compound & case & functional & calculated bandgap energy [eV] \\
\hline
TaZrC2 & (010)-oriented film, approximately 9 Å thick & HSE06 & 0.00 \\